Computed values

Formula  Space group  Case  Functional  Remark  Result
amorphous In-Ga-Zn oxide (In:Ga:Zn = 2:1:1)  -  O atom (bonded to 1 In, 1 Ga and 1 Zn; 3.31 Å from the defect) at an O vacancy (charge 0; the missing O was bonded to 3 In and 1 Zn; nearest metals Zn at 1.8 Å, In at 1.9 Å, In at 2.1 Å, In at 2.2 Å and In at 3.6 Å)  r2SCAN meta-GGA  such values missed their lab check; a learned potential made the glass; includes a lasting rearrangement of the glass  ¹⁷O C_Q 4.43 MHz; EFG asymmetry parameter η 0.62
ZrO2 with the monoclinic P21/c structure, Mg acceptors on 3.12% of the cation sublattice, O-site vacancies (1.56%) providing charge compensation  -  film constrained in plane to the (001) net of the polar phase, biaxially strained by -2%, own lowest-energy orientation, alloy modeled by one Zr31MgO63 SQS  r²SCAN+rVV10  not checked against measurements  calculated VBM–CBM gap (counting any defect levels) 4.11 eV
HfO2  P2_1/c  decohesion between adjacent (010) planes, isostructural with baddeleyite, unique axis b, β = 100°, axis convention a < b < c  r2SCAN meta-GGA  this method missed its lab check; may depend on the slab's thickness; the slab may have begun to change phase, so it may depend on the thickness; leaves out plastic flow and lattice trapping  Griffith fracture toughness K_Ic (min. over crack front orientations) 1.02 MPa m^0.5; highest mode-I Griffith critical stress intensity K_G among all crack-front directions 1.10 MPa m^0.5
OH-terminated α-cristobalite SiO2(101) with 4.9 single Si-OH groups per nm²  -  band of the O-H stretch of weakly hydrogen-bonded OH bonded to Si (the lower in wavenumber of 2 such; one mode per cell) at the reacting site after the step O-H* + MoOCl4 → O-MoOCl3* + HCl, 1.6 nm² supercell  r²SCAN+rVV10  such values missed their lab check in r2SCAN+rVV10; the product may have lower forms; rough for a hydrogen-bonded group  anharmonic frequency (Morse estimate) 3460 1/cm
substitutional Sb at the Ta site 4.0 Å below the Al-terminated Al3Ta(110) surface  -  Sb moves off-site on relaxation  r²SCAN+rVV10 on rescaled rev-vdW-DF2 geometries  the same calculation in rev-vdW-DF2 missed its lab check on pure metals  formation energy of substitutional Sb at the Ta site relative to SbH3(g) − 3/2 H2(g) and Ta(s) 2.08 eV
gas-phase reaction between SnCl4 and SiH3 yielding SnCl3 and SiH3Cl by abstraction  -  -  transition-state theory with Eckart tunneling on PW6B95-D3(BJ)//ωB97X-D3(BJ)  overstated, as the saddle lies below the reactants  log10 k at 100 °C (high-pressure limit, k in cm³ molecule⁻¹ s⁻¹) -12.4; log10 k at 200 °C (high-pressure limit, k in cm³ molecule⁻¹ s⁻¹) -12.5; log10 k at 300 °C (high-pressure limit, k in cm³ molecule⁻¹ s⁻¹) -12.6; log10 k at 400 °C (high-pressure limit, k in cm³ molecule⁻¹ s⁻¹) -12.6
amorphous In-Ga-Zn oxide (In:Ga:Zn = 5:1:3)  -  Zn atom (neighbours O at 1.98, 1.99 and 1.99 Å; H at 1.63 Å; nearest metal Zn at 2.86 Å; 1.63 Å from the defect) at interstitial H (charge -1; as H on metal; nearest metals Zn at 1.6 Å, Zn at 1.7 Å, Zn at 2.9 Å, In at 2.9 Å and Ga at 3.0 Å)  r²SCAN ΔSCF  not checked against measurements; a learned potential made the glass; usually not the lowest form at this charge; without the cell's charged background, about 0.2 eV higher per unit of positive charge  core-electron binding energy shift ΔCEBE of Zn 2p from the Zn mean in the defect-free film -0.11 eV
gaseous YH2⁺  -  singlet, cation of: yttrium dihydride  ωB97X-D3(BJ)  -  distance from the yttrium centre to a ligand hydrogen atom 1.886 Å; angle between two Y–H bonds 109 °
single Se atom on a pristine freestanding h-BN monolayer  -  -  RPBE-D3(0) on r²SCAN+rVV10 geometries  barely checked against measurements  binding energy at the most stable site (relative to the free atom, positive if bound) 0.41 eV
pristine α-Al2O3(0001)  -  surface Al atom (bonded to 3 O, and to C of the adsorbate; 0.5 Å above the adsorbate-free surface's top heavy atom) beside reacted ZrCp(NMe2)3 (split into C6H18N3Zr (on Al and O) and C5H5 (on Al)), at a coverage of 0.73/nm²  PBEsol ΔSCF on r²SCAN+rVV10 geometries  its lab check passed, but had no case like this; other products may be lower  ΔBE(Al 2p3/2) vs. the substrate peak -1.08 eV
Hf-O bond breaking by H2SO4(aq) in HfO2 modeled as a Hf(OH)3-OHf(OH)3 cluster  -  3 extra explicit H2O, [preassociated etchant] = 1 M, via initial coordination of the entering group to the metal  ωB97M-V/SMD//B3LYP-D4  this method missed its lab check; the change with temperature is unreliable; the metal has fewer neighbors than in many solids, so may react far more easily than its film; the metal may hold too few waters; ωB97M-V's barriers on metals are below measured ones; forms with a further bridge, which can be much lower, were left out  ΔG‡(80 °C, largest rise from reactants or any earlier minimum) 58.9 kJ/mol; log₁₀(k_TST/s⁻¹) per bond (80 °C, [preassociated etchant] = 1 M) 4.2; ΔG‡(160 °C, largest rise from reactants or any earlier minimum) 59.4 kJ/mol; log₁₀(k_TST/s⁻¹) per bond (160 °C, [preassociated etchant] = 1 M) 5.8
reaction [Pb(H2PO4)(H2O)4]⁺ ⇌ [Pb(HPO4)(H2O)3] + H2O + H⁺ in aqueous solution  -  ligand, in any protonation state: phosphate  r²SCAN-D4/SMD//B3LYP-D4 with no outer waters and a literature proton hydration energy  the same calculation in ωB97M-V/SMD missed its lab check; the method's mean absolute error on like measurements is 4.0 log units  pK_a at 25 °C 2.2